First-principles data

At the r2SCAN+rVV10 level, hexagonal SnSeS in No. 186 shows a hole effective mass in the ab plane of 1.2 m_0 and a hole effective mass along [001] of 3.0 m_0.
At the DFT-r2SCAN level, RbOH in P21/m shows an effective mass of holes in the b direction of 1.3 m_0, an effective hole mass along a direction 4° from the a axis of 3.4 m_0 and a hole mass 4° off the ab-plane normal of 18 m_0.